Computed values

Crystal; Symmetry; System; Theory; Remark; Result
Sc9SbGe6; P-31m; far pair; r²SCAN-L; -; density of electronic states g(E) within roughly 0.4 eV on either side of the Fermi level 0.651 states/eV per atom
Nb4GeSe8(001) surface; F-43m; 10.4 Å film; r²SCAN; -; theoretical band gap 0.2 eV
La3In3Ga; P-1; neutral N_i, 28-atom cell, from the pure elements; GGA-PBEsol; -; formation energy E_f -1.8 eV
Mg4Rh8Al3Si; Pm-3m; -; GGA-PBEsol; doubtful; "density of electronic states g(E) within roughly 0.4 eV on either side of the Fermi level 0.264 states/eV per atom; ΔE_mix vs. Fm-3m MgRh2Si and Fm-3m MgRh2Al -26.23 meV per atom"
CuAgIn2Sb2S8; Imm2; -; BEEF-vdW; -; average volume per atom 23 Å³ per atom
Pb3Zn2S2Te3; Cm; neutral Pb_Te (site 3 of 3), 30-atom cell; PBE0; -; "theoretical widest band gap in the vicinity of the Fermi level 1.371 eV; theoretical highest occupied to lowest unoccupied eigenvalue gap 1.371 eV"
Cd6S5Se; R3; neutral V_S (site 3 of 3), 24-atom cell; HSE; -; "theoretical widest band gap in the vicinity of the Fermi level 1.913 eV; theoretical highest occupied to lowest unoccupied eigenvalue gap 1.913 eV"
ZrNi2Si; P63/mmc; (10-10) surface, 6.8 Å film; GGA-PBEsol; -; density of electronic states g(E) within roughly 0.2 eV on either side of the Fermi level 0.882 states/eV per atom